Computed values

Formula & Space group & Method & Result \\
\hline
CuAsF6 & P-31c & r²SCAN & calculated smallest direct band-gap energy E$_g$,dir 0.15 eV \\
PuNiMgO6 & C2/c & HSE06 & calculated smallest direct band-gap energy E$_g$,dir 2.40 eV \\
AgB$_4$O$_6$F & C2 & GW (G0W0 from r2SCAN) & calculated smallest direct band-gap energy E$_g$,dir 7.00 eV; quasiparticle weight at the valence band maximum 0.81; quasiparticle residue at the bottom of the conduction band 0.87; calculated electronic band gap E$_g$ with SOC included 6.86 eV; calculated lowest direct energy gap with spin–orbit effects 6.89 eV \\
UO$_8$H$_7$P$_3$ & P2$_1$2$_1$2$_1$ & HSE06 & calculated smallest direct band-gap energy E$_g$,dir 4.48 eV; calculated electronic band gap E$_g$ with SOC included 4.21 eV; calculated lowest direct energy gap with spin–orbit effects 4.21 eV \\